MACE-MPA-0 (machine-learned potential) predicts that PbSn₄Se₅ (R-3m, no. 166) has a bulk modulus of 47 GPa. WC gives rock-salt ZrC (Fm-3m) (-3% biaxial strain in the (110) plane) a density of states within about 0.2 eV of the Fermi level of 0.149 states/eV per atom. hybrid DFT (HSE06) predicts that MnPd2Pb (Fm-3m) has a bulk modulus of 111 GPa. DFT (r2SCAN) gives SrPbSn₂O₆ (R3, no. 146) a volume of 15.1 Å³ per atom.